Calculated properties

Calculations on the (100) surface of PbSn2Te3 in Immm, no. 71 (4.5 Å film) with DFT-PBEsol yield a surface energy per unit area of 0.2 J/m2.
Calculations on the (100) surface of MgHg2S3 in Cmc21, no. 36 (18.4 Å film) with HSE12 yield a computed lowest direct bandgap of 2.422 eV.
With v2-sregTM, we obtain for the (001) surface of MnGaSn in I4/mmm, no. 139 (6.1 Å film) an E_vac − EF of 4.7 eV.
With optPBE-vdW, we obtain for LaCrCl5F in I4mm, no. 107 (remark: doubtful) a conduction-band effective mass of 1.08 m_0.